{"compound": "single Mo adatom at an A step (with a square microfacet) of Ir(111)", "method": "transition-state theory on PBEsol with r2SCAN+rVV10's prefactor", "remark": "the same calculation in r2SCAN+rVV10 missed its lab check on barriers", "interlayer mass-transport rate per path, hopping mechanism, downward, at 25 °C [s⁻¹]": 3.7e-06, "interlayer mass-transport rate per path, hopping mechanism, downward, at 100 °C [s⁻¹]": 0.016, "interlayer mass-transport rate per path, hopping mechanism, downward, at 250 °C [s⁻¹]": 230, "interlayer mass-transport rate per path, hopping mechanism, downward, at 400 °C [s⁻¹]": 45000}